Calculated properties

HSE06 gives a nearest-neighbor S_O–S_O pair in baddeleyite-type HfO₂ (charge +1, spin 1/2, on the O site with 3 Hf at a mean 2.08 Å and the O site with 3 Hf at a mean 2.08 Å, about C1 symmetry, nucleus: Hf with 6 O at 2.04 to 2.25 Å and 1 S at 2.55 Å, 5.09 Å from the atom with the most spin) (remark: this charge is never the stable one; the isotropic part lacks core polarization) an isotropic ¹⁷⁷Hf hyperfine coupling a of 89.5 MHz and an axial ¹⁷⁷Hf hyperfine coupling b (A∥ = a + 2b) of 9.74 MHz.